DFT results

hexagonal boron nitride, V_N-Be_B complex
functional: HSE06 hybrid DFT
remark: shallow levels aren't counted
highest stable charge state: 2 e
minimum stable charge: -2 e

cubic yttrium(III) oxide, Hᵢ-Zr_Y complex
functional: HSE06 hybrid DFT
remark: shallow levels aren't counted
highest stable charge state: 2 e
minimum stable charge: -2 e